Simulation summary

* clean c-TaN(100) with a distorted structure, Cl atom (bonded to Ti, and to Ta of the surface; one of 4 alike) of intact adsorbed TiCl4, surface coverage 0.65 nm⁻²: r²SCAN on r²SCAN+rVV10 geometries (remark: the thin slab distorts; the surface is metastable, as it has a lower form) net Bader charge of the chlorine atom in the ground state -0.68 e, Cl Bader charge (core-hole state, incl. hole charge) -0.04 e, change in adsorbate Bader electron population from the ground state to the core-hole state (overestimates electron transfer) 0.56, max–min spread in initial-state Cl 2p3/2 chemical shifts among like atoms 0.23 eV
* pristine am-HfO2 surface, Cl atom (bonded to Hf of the surface) of reacted SiMe3Cl (split into C3H9Si (on O) and Cl (on Hf)), surface coverage 0.84 nm⁻²: r²SCAN on r²SCAN+rVV10 geometries (remark: one small patch, and a learned potential made the glass; other products may be lower) net Bader charge of the chlorine atom in the ground state -0.67 e, Cl Bader charge (core-hole state, incl. hole charge) 0.07 e, change in adsorbate Bader electron population from the ground state to the core-hole state (overestimates electron transfer) 0.23
* W(110)-(2×1)-O (θ = 1/2, 3-fold hollow sites), Cl atom (in Cl3Ti; bonded to Ti) of the adsorbed product of the step TiCl4 → TiCl3* + Cl*, surface coverage 0.88 nm⁻²: r²SCAN on r²SCAN+rVV10 geometries (remark: the product may have lower forms) net Bader charge of the chlorine atom in the ground state -0.57 e, Cl Bader charge (core-hole state, incl. hole charge) 0.03 e, change in adsorbate Bader electron population from the ground state to the core-hole state (overestimates electron transfer) 0.74
* monoclinic Ga2O3, complex of a Cl-on-O substitution and a Mg-on-Ga substitution (Cl_{O}–Mg_{Ga}), charge 0, on the Ga site with 6 O at 1.94 to 2.07 Å and the O site with 3 Ga at 1.84 to 1.94 Å, atom: Cl with 2 Ga at 2.24 to 2.38 Å, 1 Mg at 2.40 Å and 3 O at 2.84 to 2.87 Å, part of the defect: r2SCAN net Bader charge on Cl in the ground state -0.68 e
* hydroxylated monoclinic ZrO2(001), with 7.5 bridging OH per nm², Cl atom (bonded to Zr of the surface; accepting an H bond from O) of reacted SiMe3Cl (split into C3H9Si (on O) and Cl (on Zr)), coverage 0.93 per nm²: r²SCAN on r²SCAN+rVV10 geometries (remark: other products may be lower) net Bader charge of the chlorine atom in the ground state -0.73 e, Cl Bader charge (core-hole state, incl. hole charge) 0.02 e, change in adsorbate Bader electron population from the ground state to the core-hole state (overestimates electron transfer) 0.21
* clean TiN(100), Cl atom (in Cl3Ti; bonded to Ti, and to Ti of the surface; one of 3 alike) of the adsorbed product of the step TiCl4 → TiCl3* + Cl*, surface coverage 0.86 nm⁻²: r²SCAN on r²SCAN+rVV10 geometries (remark: not fully relaxed in its magnetic state; the product may have lower forms) net Bader charge of the chlorine atom in the ground state -0.67 e, Cl Bader charge (core-hole state, incl. hole charge) -0.06 e, change in adsorbate Bader electron population from the ground state to the core-hole state (overestimates electron transfer) 0.70, max–min spread in initial-state Cl 2p3/2 chemical shifts among like atoms 0.17 eV
* F-covered AlN(0001) (3 F per 4 topmost Al), Cl atom (bonded to B, and to Al of the surface; one of 2 alike) of intact adsorbed BCl3, surface coverage 1.00 nm⁻²: r²SCAN on r²SCAN+rVV10 geometries (remark: the slab has an unscreened polarization field; a bond of the surface opens) net Bader charge of the chlorine atom in the ground state -0.70 e, Cl Bader charge (core-hole state, incl. hole charge) 0.00 e, change in adsorbate Bader electron population from the ground state to the core-hole state (overestimates electron transfer) 0.17, max–min spread in initial-state Cl 2p3/2 chemical shifts among like atoms 0.06 eV
* Ir(111), with a quarter layer of O in fcc hollows (2×2), Cl atom (bonded to Ga, and to Ir of the surface) of intact adsorbed GaCl3, coverage 0.98 per nm²: r²SCAN on r²SCAN+rVV10 geometries (remark: at best metastable, as a reacted form is lower) net Bader charge of the chlorine atom in the ground state -0.47 e, Cl Bader charge (core-hole state, incl. hole charge) 0.04 e, change in adsorbate Bader electron population from the ground state to the core-hole state (overestimates electron transfer) 0.44
* clean anatase TiO2(101), Cl atom (bonded to Mo; one of 2 alike) of intact adsorbed MoOCl4, surface coverage 0.86 nm⁻²: r²SCAN on r²SCAN+rVV10 geometries (remark: partly dissociated, with a bond stretched by over 18%; at best metastable, as a reacted form is lower) net Bader charge of the chlorine atom in the ground state -0.41 e, max–min spread in initial-state Cl 2p3/2 chemical shifts among like atoms 0.28 eV
* bare GaN(10-10), Cl atom (in AlCl2; bonded to Al, and to Ga of the surface) of reacted AlCl3 (split into AlCl2 (on Ga and N) and Cl (on Ga)), coverage 1.01 per nm²: r²SCAN on r²SCAN+rVV10 geometries (remark: other products may be lower) net Bader charge of the chlorine atom in the ground state -0.73 e, Cl Bader charge (core-hole state, incl. hole charge) 0.00 e, change in adsorbate Bader electron population from the ground state to the core-hole state (overestimates electron transfer) 0.24
* Cl/Si0.5Ge0.5(100)-(2×1) with two Cl per dimer, one on each atom, surface Cl atom (bonded to Si; 1.2 Å below the adsorbate-free surface's top heavy atom) beside intact adsorbed pyridine, surface coverage 0.82 nm⁻²: r²SCAN on r²SCAN+rVV10 geometries (remark: one random arrangement of the alloy; a bond of the surface opens) net Bader charge of the chlorine atom in the ground state -0.74 e, Cl Bader charge (core-hole state, incl. hole charge) -0.07 e
* Ta2AlC (P63/mmc), Cl_{i} diffusion, 2D migration within the (001) plane, highest saddle point, Cl with 3 Al + 3 Ta + 1 C neighbours, host Al relaxed off-site: r2SCAN q_Bader(Cl) -1.29 e, volume of the Cl atom's Bader basin 16.7 Å^3
* clean Al(111), Cl atom (bonded to Al of the surface; one of 2 alike) of reacted Cl2 (split into 2 × Cl (on Al)), surface coverage 0.91 nm⁻²: r²SCAN on r²SCAN+rVV10 geometries (remark: other products may be lower) net Bader charge of the chlorine atom in the ground state -0.82 e, Cl Bader charge (core-hole state, incl. hole charge) -0.10 e, change in adsorbate Bader electron population from the ground state to the core-hole state (overestimates electron transfer) 0.30
* clean bixbyite In2O3(111) surface, Cl atom (in Cl2HSi; bonded to Si; Cl-Si 2.11 Å) of reacted SiHCl3 (split into Cl2HSi (on O) and Cl (on In)), surface coverage 0.56 nm⁻²: r²SCAN on r²SCAN+rVV10 geometries (remark: other products may be lower) net Bader charge of the chlorine atom in the ground state -0.76 e, Cl Bader charge (core-hole state, incl. hole charge) -0.01 e, change in adsorbate Bader electron population from the ground state to the core-hole state (overestimates electron transfer) 0.15
* 2H-WS2, complex of a Cl-on-S substitution and a Mo-on-W substitution (Cl_{S}–Mo_{W}), 2H polytype, at the measured lattice, charge +1, atom: Cl with 1 Mo at 2.46 Å, 2 W at 2.46 Å and 7 S at 3.16 to 3.18 Å, part of the defect: r2SCAN net Bader charge on Cl in the ground state -0.50 e